{"formula": "Al2CTe", "sg": "Pna2_1", "xc": "HSEsol", "theoretical E_g (direct) [eV]": 2.18, "ρ [g/cm³]": 4.40, "energy relative to competing phases [meV/atom]": 48}
{"formula": "ZrNiAl2", "sg": "Cmcm", "case": "(131) surface, no spin", "xc": "r2SCAN+rVV10", "specific surface energy [J/m²]": 2.2}
{"formula": "ScIrAl", "sg": "Cmcm", "xc": "r2SCAN", "electron-phonon resistivity at 300 K along the direction of highest conductivity [μΩ-cm]": 15.66, "resistivity anisotropy ρ_max/ρ_min": 3.91, "phonon-limited resistivity at 77 K from the Ziman formula (r2SCAN) [μΩ-cm]": 4.95, "r2SCAN relative temperature coefficient of the electron-phonon resistivity, d(ln ρ)/dT, at 300 K [% per K]": 0.363, "electron transport lifetime τ_tr at 300 K (Drude model, r2SCAN) [fs]": 8.0, "Drude plasma frequency calculated with r2SCAN [eV]": 4.53}
{"formula": "SbSe", "sg": "Pbcm", "xc": "r2SCAN+rVV10", "ρ [g/cm³]": 5.79, "crystal binding energy relative to isolated atoms [eV/atom]": 2.96}